crystal  symmetry  theory  result
HoPdSb  P63mc  r2SCAN  elastic shear modulus 45 GPa; tensile modulus 117 GPa
Cu$_6$Au$_3$Be$_2$Zn$_4$  I4/mmm, no. 139  r2SCAN  ΔE$_f$ -0.10 eV atom⁻¹